Computed values

Formula; Symmetry; Case; Theory; Largest screened d-shell local moment in the paramagnetic phase [μ_B]; Maximum instantaneous local moment of a d shell [μ_B]
Al₃Ni₂Sc; No. 194; Au_Ni, 1/16 substitution; PBEsol+DMFT; 0.037; 0.951